Calculated properties

Q: What does r²SCAN give for aluminum at the Σ9 (114)[1-10] symmetric tilt grain boundary in fcc iridium (on an Ir site at a distance of 3.0 Å from the grain boundary plane, 1 solute atom per 1.25 nm² of boundary) (remark: this method missed its lab check)?
A: The segregation energy from a substitutional site in bulk Ir (negative if bound) is -0.22 eV.

Task: estimate the r²SCAN result for copper at the coincidence-lattice interface of iridium (111) with the nitrogen-terminated (111) face of TiN (most stable interstitial site, 1.02 nm² per solute atom, 16:13 coincidence of surface unit cells, 13.9° in-plane rotation, strain in TiN of 0.8% and 0.8%) (remark: not checked against measurements; an idealized interface, with no sites tried inside the TiN).
Answer: segregation energy from a substitutional site in bulk Ir (negative if bound) -0.92 eV